First-principles data

Crystal & Space group & Functional & Result & experiment \\
\hline
R-phase nitinol & P-3 & r²SCAN & shear modulus of elasticity 41 GPa; Young's modulus (Y) 114 GPa & TiNi (phase not stated): shear modulus 27 GPa (parent (austenite) phase); TiNi (phase not stated): Young's modulus 82 GPa \\
Mg6Se5S & C2/m & r²SCAN+rVV10 & theoretical band gap 2.57 eV & - \\
Na$_{5}$ICl$_{4}$ & R-3m & r²SCAN & shear modulus of elasticity 15 GPa; Young's modulus (Y) 38 GPa & - \\
ZnInGaS$_{4}$ & I-4 & r²SCAN & total magnetic moment per atom 0.00 μB/atom & - \\